crystal & system & theory & remark & Mg 2p3/2 BE (vs. E_vac of the adsorbate-free surface, one-point calibration to experiment) [eV] \\
\hline
bare MgO(100) & surface Mg atom (bonded to 5 O; 2.2 Å below the adsorbate-free surface's top heavy atom) beside reacted SiMe3Cl (split into C3H9Si (on O) and Cl (on Mg)), coverage 0.71 per nm² & r2SCAN ΔSCF on r2SCAN+rVV10 geometries & its lab check passed, but had no case like this; its calibration, in a metal, may not carry over; other products may be lower & 53.65 \\